First-principles data

With HSE06, we obtain for a nanosheet of BN (space group P-6m2) (1L nanosheet) a CBM depth below vacuum of 1.00 eV. Experimentally, BN (cubic, F-43m) has an electron affinity of -0.3 eV.
With PBEsol+D3(BJ), we obtain for a sheet of Al2TeSe (space group R3m) (4 layers) a calculated lowest direct bandgap of 1.363 eV.
Calculations on the (001) Ta2WSi6 surface (space group C222) (13.0 Å thin film) with PBEsol yield a near-Fermi-level density of states (DOS, window half-width ≈ 0.2 eV) of 0.599 states/eV per atom.
With PBEsol, we obtain for the point defect Cs(K) in cubic perovskite KMnF3 (substitution level 1/8) a total spin moment per cell of 0.000 Bohr magnetons and a largest local spin magnetic moment μ_spin of 4.369 Bohr magnetons.
With PBEsol, we obtain for vanadium substituting for Re in ReO3 (space group P6322) ((0001)-oriented, in-plane biaxial strain of +1.5%, 1 of 6 sites doped) a near-Fermi-level density of states (DOS, window half-width ≈ 0.4 eV) of 0.264 states/eV per atom.
Calculations on the neutral point defect H(i) in ordered GaAl0.5In0.5O3 (space group R3) (40-atom host supercell) with PBE yield a calculated max. energy gap near EF of 2.603 eV and a calculated energy gap between occupied and unoccupied states of 0.000 eV.
Calculations on vanadium substituting for Mn in MnCo2Ge (space group Fm-3m) (dopant: V, 25%) with PBEsol yield a lattice parameter a of 5.667 Å, a doped-site bond distance d_avg, averaged over the 8 nearest neighbours of 2.432 Å and a ΔV_atom/V_atom of 0.810 %.
Calculations on the (111) L12 PtNi3 surface (space group Pm-3m) (4.2 Å thin film) with PBE yield a WF of 5.18 eV.
Calculations on a slab model of the (001) surface of NiFe (thickness ≈ 9 Å, indexed as {10-10} in the underlying hexagonal cell, Mn substituted for the outermost Fe) with PBEsol yield a calculated E_gap of 0.00 eV.
With HSE06@PBE, we obtain for a nanosheet of BiSbI6 (space group P312) (2-layer slab) a calculated E_gap of 2.77 eV.
With rigid-ion Morse (force field), we obtain for the (100) ordered Mg0.2Zn0.8O surface (space group C2/m) (17.4 Å thin film) an E_surf of 2.73 J m-2.
Calculations on ordered Sr0.5Ca0.5H2 (space group Pmc21) with PBEsol yield a lattice parameter a of 3.676 Å, a unit-cell parameter b of 6.946 Å, a unit-cell parameter c of 6.023 Å, a mass density of 2.845 g cm⁻³, a ⟨dNN⟩ of 2.333 Å and a min. internuclear distance of 2.227 Å.
Calculations on the (10-10) surface of Pb3SeTe2 (space group P-3m1) (7.8 Å film) with MACE-MPA-0 (machine-learned potential) yield an E_surf of 0.28 J m-2.
With PBE, we obtain for Na3BN2 (space group P21/c) a calculated max. energy gap near EF of 1.645 eV and a calculated energy gap between occupied and unoccupied states of 1.645 eV.
With optB86b-vdW, we obtain for ordered Ga1.5Al0.5S3 (space group Cm) (remark: doubtful: it includes the strain energy of another functional's geometry) a ΔEf of -0.85 eV/atom.
With PBEsol, we obtain for the (010) marcasite-type FeSe2 surface (5.8 Å thin film) (remark: doubtful) a WF of 5.10 eV.
Calculations on the (001) beta-tin Si surface (4.0 Å thin film) with r²SCAN yield a near-Fermi-level density of states (DOS, window half-width ≈ 0.4 eV) of 0.418 states/eV per atom.
Calculations on the (100) surface of β-Sn (space group I41/amd) (11.9 Å film) with LDA yield a WF of 4.45 eV. When the (100) surface of Sn (I41/amd) is measured, the work function is 4.4 eV ((100) face).
With SevenNet-l3i5 (machine-learned potential), we obtain for Sb4Se2STe3 (space group C2/m) a cell volume per atom of 31.3 A^3/atom.
With HSE03, we obtain for the (001) surface of GeSiO4 (space group P2/c) (7.0 Å film) a calculated lowest direct bandgap of 4.257 eV.
Calculations on SnCuS2 (space group P4mm) with rev-vdW-DF2 yield a lattice parameter a of 4.666 Å, a unit-cell parameter c of 3.680 Å, a mass density of 5.106 g cm⁻³, a ⟨dNN⟩ of 2.450 Å and an average layer spacing d_avg of 3.680 Å.
With PBE+D3(BJ), we obtain for ordered In0.5Ga0.5S0.5Se0.5 (space group R3m) a lattice parameter a of 3.819 Å, a unit-cell parameter c of 23.95 Å, a mass density of 4.867 g cm⁻³, a ⟨dNN⟩ of 2.507 Å and an average layer spacing d_avg of 7.985 Å.
Calculations on a neutral Li vacancy in LiGdSe2 (space group R-3m) (28-atom cell, from the pure elements) with PBEsol yield a formation energy E_f of 2.99 eV.
With WC, we obtain for YCo3B2 (space group P6/mmm) a calculated E_gap of 0.00 eV. Measurements on it find a band gap of 0 eV (a metal, no gap).